Computed values

r2SCAN Berry phase and orbital centroids gives hexagonal BN with four C impurities occupying positions (-1,-2) and (0,0) of the boron sublattice and (-1,-2) and (0,-1) of the nitrogen sublattice a dipole moment difference between excited and ground states of 5.64 D.